Simulation summary

InGa2Al2P5 (indium gallium aluminum phosphide) [Cm, monoclinic]
functional: DFT (PBE)
electron effective mass m*: 0.38 m0

Cd5SSe4 [R3m, rhombohedral], (11-20) face, 8.7 Å slab
functional: DFT (PBE)
electron affinity: 4.38 eV

In3GaSe4 (indium gallium selenide) [Pm, monoclinic]
functional: SevenNet-0+D3(BJ) (machine-learned potential)
G_Hill: 12.99 GPa
aggregate Young's modulus Y (VRH): 34.33 GPa

Ge5SiN8 [Pm, monoclinic], neutral nitrogen vacancy (site 6 of 8), 28-atom host supercell
functional: r²SCANh
computed highest occupied to lowest unoccupied eigenvalue gap: 0.000 eV

Mo3IrCuAl3 intermetallic [P3m1, trigonal], neutral iridium antisite on the copper site, 32-atom cell, μi = μi(pure element)
functional: DFT (PBEsol)
energy of formation: -2.12 eV

beta-Si3N4 [P63/m], (0001) surface, 5.9 Å film
functional: DFT (PBE)
surface energy: 2.58 J/m²
experiment: Si3N4 (phase not stated): mean surface energy = 1.8 J/m² (powder, clean, not oxidised)

Ba2YCu3O8 (barium yttrium copper oxide) [P4/mmm, tetragonal]
functional: DFT (PBE)
unit cell dimension a: 3.914 Å
length of lattice vector c: 11.61 Å

HfTiN2 (hafnium titanium nitride) [P-3m1, trigonal], (10-10) face, 10.5 Å slab
functional: RPBE
remark: doubtful: it includes the strain energy of another functional's geometry
surface energy: 1.58 J/m²